Computed values

diffusion of the pair of substitutional C and a vacancy on N sites along the Σ13 (510)[001] symmetric tilt grain boundary in rock-salt TiN was studied in PBEsol (remark: not checked against measurements), where its migration barrier along [001] equals 2.63 eV, its migration barrier along [1-50] equals 4.03 eV, its minimum migration barrier over directions, relative to the bulk value equals -1.79 eV and its migration barrier in the easiest direction minus the bulk's, plus the segregation energy equals -1.95 eV. Within r2SCAN, Sb migration by the interstitial mechanism in Ti5Si3 [P63/mcm] (remark: not checked against measurements) is found to have a migration energy along [001] of 3.06 eV, an upper bound on the migration barrier for three-dimensional diffusion of 6.59 eV, a formation energy of the highest transition state for Sb migration, referenced to bulk Sb of 3.66 eV, an E_int − E_min, with E_int for the true interstitial and E_min for the lowest-energy form, on a host site of 0.99 eV and a direct interstitial hopping barrier (no intermediate substitutional configuration) of 2.07 eV. Ni migration by the interstitial mechanism in ZrSiO4 [I41/amd] (path: the lowest for long-range travel along one line, charge +2) was studied in PBEsol (remark: not checked against measurements), where its migration energy barrier equals 0.68 eV and its pressure derivative of the migration barrier, dE_m/dP equals 2.2 Å3. Mg migration by the interstitial mechanism in MoP [P-6m2] was studied in RPBE on r2SCAN geometries (remark: not checked against measurements), where its in-plane migration barrier, (001) plane equals 0.91 eV, its migration energy for three-dimensional diffusion equals 1.39 eV and its formation energy of the highest transition state for Mg migration, referenced to bulk Mg equals 6.74 eV. diffusion of the interstitial O along the Σ3 (111)[1-10] symmetric tilt grain boundary in fluorite NiSi2 was studied in RPBE (remark: not checked against measurements), where its migration barrier along [1-10] equals 1.66 eV, its migration barrier along [11-2] equals 1.66 eV, its minimum migration barrier over directions, relative to the bulk value equals 0.82 eV and its migration barrier in the easiest direction minus the bulk's, plus the segregation energy equals -0.88 eV. Within PBEsol on r2SCAN geometries, Re hopping between interstitial positions in hexagonal NTa [P-6m2, No. 187] (remark: not checked against measurements) is found to have an in-plane migration barrier, (001) plane of 1.33 eV, a migration energy for three-dimensional diffusion of 2.89 eV and a formation energy of the highest transition state for Re migration, referenced to bulk Re of 15.10 eV. Within optB86b-vdW on r2SCAN geometries, vacancy-mediated migration of Bi in cubic CNb [Fm-3m, No. 225] (replacing carbon, with a carbon-site vacancy as its partner) (remark: not checked against measurements; activation energies built on it missed their lab check) is found to have a migration energy for three-dimensional diffusion of 3.52 eV and an E_saddle,max (solute hops) − E_min (solute–vacancy pair) of 2.99 eV. Al migration by the interstitial mechanism in Ta4N3 [I4/mmm] (vacancy-ordered rock-salt structure) was studied in PBEsol on r2SCAN geometries (remark: not checked against measurements), where its in-plane migration barrier, (001) plane equals 3.26 eV, its upper bound on the migration barrier for three-dimensional diffusion equals 4.49 eV and its formation energy of the highest transition state for Al migration, referenced to bulk Al equals 9.03 eV. Within PBEsol on r2SCAN geometries, Ir hopping between interstitial positions in cubic CoSi2 [Fm-3m, No. 225] (remark: not checked against measurements) is found to have a migration energy for three-dimensional diffusion of 2.99 eV and a formation energy of the highest transition state for Ir migration, referenced to bulk Ir of 2.31 eV. Within PBEsol on r2SCAN geometries, vacancy-mediated migration of Zn in trigonal CW2 [P-31m, No. 162] (replacing tungsten, with a tungsten-site vacancy as its partner) (remark: not checked against measurements; activation energies built on it missed their lab check) is found to have a migration energy along [001] of 2.79 eV, an upper bound on the migration barrier for three-dimensional diffusion of 3.39 eV and an E_saddle,max (solute hops) − E_min (solute–vacancy pair) of 2.54 eV. Within PBEsol on r2SCAN geometries, Ga migration by the interstitial mechanism in MoC [P-6m2] (remark: not checked against measurements) is found to have an in-plane migration barrier, (001) plane of 1.21 eV, an upper bound on the migration barrier for three-dimensional diffusion of 4.61 eV and a formation energy of the highest transition state for Ga migration, referenced to bulk Ga of 8.25 eV. Vanadium hopping between interstitial positions in fluorite CaF2 (path: the lowest for long-range travel, charge +2) was studied in r2SCAN (remark: depends on the cell's size; not checked against measurements), where its migration energy barrier equals 2.55 eV and its pressure derivative of the migration barrier, dE_m/dP equals 13.0 Å3. Within PBEsol on r2SCAN geometries, Ga migration by the vacancy mechanism in ZrSi2 [Cmcm] (on Si's site, paired with a vacancy of Si, axes c < a < b) (remark: not checked against measurements; activation energies built on it missed their lab check) is found to have an in-plane migration barrier, (010) plane of 1.16 eV, an upper bound on the migration barrier for three-dimensional diffusion of 1.82 eV and an E_saddle,max (solute hops) − E_min (solute–vacancy pair) of 0.87 eV. Within optB86b-vdW on r2SCAN geometries, Cd migration by the interstitial mechanism in Ti2N [P42/mnm] (remark: not checked against measurements) is found to have a migration energy along [001] of 0.31 eV, a migration energy for three-dimensional diffusion of 2.30 eV and a formation energy of the highest transition state for Cd migration, referenced to bulk Cd of 6.29 eV. Within PBEsol, Ag migration by the interstitial mechanism in anatase TiO2 [I41/amd] (path: the lowest for long-range travel, charge +2) (remark: not checked against measurements) is found to have a migration energy barrier of 0.94 eV and a pressure derivative of the migration barrier, dE_m/dP of 4.5 Å3. Within PBEsol on r2SCAN geometries, Si migration by the vacancy mechanism in V2N [P-31m] (on V's site, paired with a vacancy of V) (remark: not checked against measurements; activation energies built on it missed their lab check) is found to have a migration energy along [001] of 2.60 eV, an upper bound on the migration barrier for three-dimensional diffusion of 2.89 eV and an E_saddle,max (solute hops) − E_min (solute–vacancy pair) of 2.49 eV.